Computed values

NbKH2Cl8 [#2] by r2SCAN+rVV10 → hole mass m_h at 5 degrees from [111] 3.9 mₑ, hole mass m_h at 19 degrees from [1−1−1] 9.5 mₑ, hole mass m_h at 11 degrees from [01−1] 12 mₑ
ZrBa3S5 [#140] by r2SCAN+rVV10 → effective mass of holes in the a–b plane 1.7 mₑ, hole effective mass along [001] 0.41 mₑ
MoO3 [#129] by r2SCAN → effective mass of holes in the a–b plane 1.0 mₑ
C8H20N2O2Sn [#41] by r2SCAN+rVV10 → effective mass of holes in the a direction 1.7 mₑ, hole effective mass along [001] 1.7 mₑ, hole eff. mass (b direction) 5.0 mₑ
Mg2SrF6 [#162] by r2SCAN → effective mass of holes in the a–b plane 17 mₑ, hole effective mass along [001] 6.9 mₑ
Mo2LaO7F [#13] by r2SCAN → hole effective mass along [001] 1.4 mₑ, hole eff. mass (b direction) 2.0 mₑ, effective mass of holes normal to the (100) plane 5.7 mₑ
MnCd4Te4Se [#82] by r2SCAN+rVV10 → effective mass of holes in the a–b plane 1.1 mₑ, hole effective mass along [001] 0.81 mₑ
SnGaAgTe4 [#82] by r2SCAN+rVV10 → effective mass of holes in the a–b plane 0.42 mₑ, hole effective mass along [001] 0.53 mₑ
GaRaAtO6 [#149] by r2SCAN → effective mass of holes in the a–b plane 3.6 mₑ, hole effective mass along [001] 2.6 mₑ
CsK2Cu3P2 [R-3m] by r2SCAN+rVV10 → effective mass of holes in the a–b plane 0.77 mₑ, hole effective mass along [001] 1.8 mₑ
LiNbO3-type SnZnO3 [#161] by r2SCAN → effective mass of holes in the a–b plane 2.8 mₑ, hole effective mass along [001] 6.3 mₑ
PuMnTlS3 [#11] by r2SCAN+rVV10 → hole eff. mass (b direction) 0.59 mₑ
Sb2O2BrCl [#99] by r2SCAN+rVV10 → effective mass of holes in the a–b plane 0.65 mₑ, hole effective mass along [001] 6.0 mₑ
CuCaP2O7 [#14] by r2SCAN → effective mass of holes in the a direction 2.0 mₑ
NbSc2BiO8 [#65] by r2SCAN → hole eff. mass (b direction) 1.9 mₑ, effective mass of holes in the a direction 2.0 mₑ, hole effective mass along [001] 2.0 mₑ
InAgS2 [#166] by r2SCAN → effective mass of holes in the a–b plane 0.68 mₑ, hole effective mass along [001] 0.73 mₑ
AlPb4Sb3O13 [#160] by r2SCAN → effective mass of holes in the a–b plane 1.9 mₑ, hole effective mass along [001] 16 mₑ
CaMgO2 [Pnma] by r2SCAN → effective mass of holes in the a direction 0.49 mₑ, hole eff. mass (b direction) 8.4 mₑ, hole effective mass along [001] 40 mₑ
SnCaSr2H2 [#63] by r2SCAN+rVV10 → effective mass of holes in the a direction 0.63 mₑ, hole eff. mass (b direction) 1.9 mₑ, hole effective mass along [001] 2.7 mₑ
SnCa2Na4P4 [#9] by r2SCAN+rVV10 → m_h* (7° from c*) 0.27 mₑ, hole eff. mass (b direction) 1.4 mₑ, effective mass of holes at 7° to the a-axis 1.6 mₑ
Cs2Fe2O9P2 [#2] by r2SCAN+U → m_h* (14° from c*) 12 mₑ, effective mass of holes at 14° to the a-axis 21 mₑ, effective hole mass at 11 degrees from the direction perpendicular to the a–c plane 42 mₑ
Ti3Ca4O10 [#139] by r2SCAN → effective mass of holes in the a–b plane 2.6 mₑ, hole effective mass along [001] 1.7 mₑ
C6H7N3O2 [P21/c] by r2SCAN+rVV10 → effective mass of holes at 4° to the a-axis 1.7 mₑ, hole eff. mass (b direction) 5.5 mₑ, m_h* (4° from c*) 22 mₑ
Sn3Ti2O10 [#35] by r2SCAN → effective mass of holes in the a direction 1.7 mₑ, hole eff. mass (b direction) 1.7 mₑ, hole effective mass along [001] 10 mₑ